Calculated properties

1. PbTaNO₂ in P4mm: HISS+SOC theoretical band gap E_g 2.1 eV
2. Pt₂PdTeSe₅ in Cm: PBEsol+DMFT theoretical band gap E_g 0.0 eV
3. Li₆TaBiO₈ in Fmm2, -1% strain applied along the [010] axis: GW (G₀W₀@PBEsol) theoretical band gap E_g 4.3 eV
4. orthorhombic-I hafnium oxide, +2% strain applied along the [100] axis: DD-r²SCANH theoretical band gap E_g 6.5 eV; vs lab value: HfO2 (phase not stated): band gap = 6.0 eV (gate dielectric)
5. trigonal barium disilicide, +0.8% strain applied along the [112̄0] axis: HSE06 hybrid DFT theoretical band gap E_g 0.0 eV; vs lab value: unstrained BaSi2 (phase not stated): band gap = 1.3 eV (indirect, approximate)
6. Zr₃TaSe₈ in R3̄m: HSE06 hybrid DFT theoretical band gap E_g 0.0 eV
7. Tl3BiTe4 in I4/mmm: DFT (PBEsol) theoretical band gap E_g 0.0 eV
8. C3H5NS2 in P-1, at 6 GPa: HSE06+D3 theoretical band gap E_g 3.4 eV
9. BiVCl₆ in R3̄, -2% strain applied along the [0001] axis: HSEsol theoretical band gap E_g 2.4 eV
10. Ti2Te3 in R-3, +3% biaxial strain in the (10-10) plane, other dimensions held: HSE06 hybrid DFT theoretical band gap E_g 0.0 eV
11. ordered Ge₀.₆Sn₀.₄S₀.₆Te₀.₄ in Cm: AM05 theoretical band gap E_g 0.3 eV
12. red lead (Pb₃O₄) in Pbam, +1% biaxial strain in (001), no Poisson relaxation: optB88-vdW theoretical band gap E_g 1.2 eV; vs lab value: unstrained Pb3O4 (red lead, P42/mbc): band gap = 2.25 eV